Computed values

- tetragonal GaZnIr2(110) (P4/mmm), d_slab = 8.5 Å: HSE06 hybrid DFT mean density of states in a window of roughly ±0.2 eV centred on E_F 0.340 states/eV per atom
- rhombohedral AlZnCuCa(11-20) (R3m), d_slab = 6.4 Å: HSE06 hybrid DFT mean density of states in a window of roughly ±0.2 eV centred on E_F 0.450 states/eV per atom
- Au7Zn2Ga2 (Imm2), (010) surface, 18.5 Å film: BEEF-vdW mean density of states in a window of roughly ±0.2 eV centred on E_F 0.297 states/eV per atom
- monoclinic AuV(100) (P21/m), d_slab = 8.2 Å: HSE06 hybrid DFT mean density of states in a window of roughly ±0.2 eV centred on E_F 0.445 states/eV per atom
- Au3GaSn (P21/m), (010) surface, 6.3 Å film: WC (remark: doubtful) mean density of states in a window of roughly ±0.2 eV centred on E_F 0.372 states/eV per atom
- Zn3Cu2Au4, film, in (001) orientation,, thickness t ≈ 12 Å (ordered-cell indices), Pd substitution at the outermost Au sites: HSE06 hybrid DFT (remark: doubtful) mean density of states in a window of roughly ±0.2 eV centred on E_F 0.243 states/eV per atom
- tetragonal AuZr3(110) (P4/mmm), d_slab = 4.5 Å: HISS+SOC mean density of states in a window of roughly ±0.2 eV centred on E_F 0.791 states/eV per atom
- IrNi (I41/amd), (001) surface, 7.5 Å film: r²SCAN+rVV10 mean density of states in a window of roughly ±0.2 eV centred on E_F 1.604 states/eV per atom